Calculated properties

## triclinic strontium magnesium molybdate, substitutional phosphorus impurity at the oxygen site (site 1 of 3), sublattice concentration 1/18
HSE06 results
theoretical ε(lowest unoccupied) − ε(highest occupied): 1.267 eV
net spin magnetic moment per cell: 1 Bohr magnetons
maximum site-projected spin moment: 0.361 Bohr magnetons

## triclinic In4Al2P5Sb in P1, No. 1, substitutional tin impurity at the phosphorus site (site 4 of 5), sublattice concentration 1/10
PBEsol results
remark: doubtful: the moment doesn't fit the electron count, so bands are partly filled on this k-mesh
theoretical ε(lowest unoccupied) − ε(highest occupied): 0.000 eV

## rhombohedral MgZn2WO6 in R3, No. 146, substitutional indium impurity at the zinc site (3-fold site), sublattice concentration 1/8
HSE06 results
remark: doubtful: the k-mesh, or the interpolation on it, may be too coarse
theoretical ε(lowest unoccupied) − ε(highest occupied): 0.074 eV

## CsCl-type ScCo, substitutional tungsten impurity at the scandium site, sublattice concentration 1/16
AM05 results
remark: doubtful: the moment doesn't fit the electron count, so bands are partly filled on this k-mesh
theoretical ε(lowest unoccupied) − ε(highest occupied): 0.000 eV

## rhombohedral GeAs2Te4 in R-3m, No. 166, substitutional palladium impurity at the tellurium site (3-fold site), sublattice concentration 1/16
rev-vdW-DF2 results
theoretical ε(lowest unoccupied) − ε(highest occupied): 0.000 eV

## monoclinic K2CdPbO4 in P2/m, No. 10, neutral lead-on-cadmium antisite, 32-site supercell
B3LYP results
theoretical ε(lowest unoccupied) − ε(highest occupied): 1.580 eV

## tetragonal ordered HgS0.5Te0.5 in I-42d, No. 122, substitutional iodine impurity at the sulfur site, sublattice concentration 1/8
r2SCAN+D3(BJ)-ATM results
theoretical ε(lowest unoccupied) − ε(highest occupied): 0.000 eV

## orthorhombic Ga4NP3 in Pmm2, No. 25, substitutional silicon impurity at the phosphorus site (site 1 of 2), sublattice concentration 1/12
HSE06 results
theoretical ε(lowest unoccupied) − ε(highest occupied): 0.000 eV

## rhombohedral BiAlO3 in R3c, Ag substituting for Al, 1 in 8
GW (G₀W₀@r2SCAN) results
theoretical ε(lowest unoccupied) − ε(highest occupied): 2.096 eV

## Pt4S4SeTe3 in Cm
r2SCAN results
theoretical ε(lowest unoccupied) − ε(highest occupied): 0.000 eV

## monoclinic Ga4Al3N5P2 in Cm, No. 8, substitutional silicon impurity at the gallium site (site 3 of 4), sublattice concentration 1/8
optB86b-vdW results
theoretical ε(lowest unoccupied) − ε(highest occupied): 0.000 eV

## InGaPSb in I212121, neutral P-on-Ga antisite, 32-atom cell
OFR2 results
theoretical ε(lowest unoccupied) − ε(highest occupied): 0.000 eV

## trigonal KAgRuF6 in P312, No. 149
HSE06 results
theoretical ε(lowest unoccupied) − ε(highest occupied): 2.364 eV
maximum site-projected spin moment: 1.401 Bohr magnetons

## monoclinic In2Ga4P5Sb in Cm, No. 8, neutral indium-site vacancy (next to 4 P), 36-site supercell
HSE06 results
theoretical ε(lowest unoccupied) − ε(highest occupied): 0.000 eV

## cubic Li3NbO4 (lithium orthoniobate) in I-43m, No. 217, substitutional strontium impurity at the niobium site, sublattice concentration 1/4
HSE06 results
theoretical ε(lowest unoccupied) − ε(highest occupied): 2.830 eV
net spin magnetic moment per cell: 3 Bohr magnetons
maximum site-projected spin moment: 0.792 Bohr magnetons

## monoclinic zinc molybdate, substitutional manganese impurity at the zinc site, sublattice concentration 1/4
r2SCAN+rVV10 results
theoretical ε(lowest unoccupied) − ε(highest occupied): 0.787 eV

## monoclinic CuAuF5 in C2/c, No. 15, neutral copper-site vacancy, 28-site supercell
GW (G₀W₀@r2SCAN) results
theoretical ε(lowest unoccupied) − ε(highest occupied): 1.440 eV

## GeO, Al substituting for Ge in a sheet, 25% Al
HISS results
theoretical ε(lowest unoccupied) − ε(highest occupied): 1.750 eV
net spin magnetic moment per cell: 1 Bohr magnetons
maximum site-projected spin moment: 0.103 Bohr magnetons

## monoclinic Ca2MnSbO6 in C2/m, No. 12, neutral calcium-on-antimony antisite, 40-site supercell
HSE06 results
remark: not the ground state
theoretical ε(lowest unoccupied) − ε(highest occupied): 0.000 eV
net spin magnetic moment per cell: 13 Bohr magnetons
maximum site-projected spin moment: 3.079 Bohr magnetons

## cubic Si8C7Ge in F-43m, No. 216, neutral carbon-on-silicon antisite (4-fold site), 64-site supercell
HSE06 results
theoretical ε(lowest unoccupied) − ε(highest occupied): 0.000 eV

## tetragonal Ba3VO5 in I4/mcm, No. 140, neutral barium-site vacancy (10-fold site), 36-site supercell
optPBE-vdW results
theoretical ε(lowest unoccupied) − ε(highest occupied): 0.000 eV

## orthorhombic Ga3NAs2 in Pmm2, No. 25
mBJ results
theoretical ε(lowest unoccupied) − ε(highest occupied): 0.000 eV

## chalcopyrite copper gallium diselenide, substitutional sodium impurity at the copper site, sublattice concentration 1/8
PBEsol results
theoretical ε(lowest unoccupied) − ε(highest occupied): 0.187 eV

## MnCr2Se4 in Fd-3m, neutral Cr-on-Mn antisite, 28-atom cell
PBEsol results
theoretical ε(lowest unoccupied) − ε(highest occupied): 0.000 eV